Q: What does r2SCAN with spin–orbit coupling give for electrons in ZnSiAsP (I212121)?
A: The maximum S²σ/τ at room temperature is 7.2 ×10¹⁰ W/(m K² s), the maximum S²σ/τ at 600 K is 22 ×10¹⁰ W/(m K² s) and the maximum S²σ/τ at 900 K is 48 ×10¹⁰ W/(m K² s).

Q: What does r2SCAN with spin–orbit coupling give for electrons in Hg2GeSe4 (I-4) (remark: The undoped crystal's own electrons and holes change the coefficient by 10 μV/K or more up to 10¹⁸ per cm³ at 900 K, and the second set's often at heavier doping and lower temperature too. Those values hang on the gap, and on giving electrons and holes the same relaxation time. r2SCAN usually makes a gap too narrow. HSE06 gives these bands a gap of 1.14 eV)?
A: The maximum PF/τ at 900 K with a Seebeck coefficient of at least 100 μV/K in magnitude is 6.0 ×10¹⁰ W/(m K² s).

Task: estimate the HSE06 with spin–orbit coupling result for electron carriers in BaSrF4 (barium strontium fluoride) (I4_1/amd, no. 141).
Answer: maximum S²σ/τ at room temperature 3.0 ×10¹⁰ W/(m K² s), maximum S²σ/τ at 600 K 8.3 ×10¹⁰ W/(m K² s) and maximum S²σ/τ at 900 K 15 ×10¹⁰ W/(m K² s)

Task: estimate the r2SCAN with spin–orbit coupling result for holes in SrAl2O4 (P21) (remark: The holes are so heavy that they may hop rather than move in bands, which the calculation assumes).
Answer: maximum S²σ/τ at room temperature 4.7 ×10¹⁰ W/(m K² s), maximum S²σ/τ at 600 K 6.0 ×10¹⁰ W/(m K² s) and maximum S²σ/τ at 900 K 6.9 ×10¹⁰ W/(m K² s)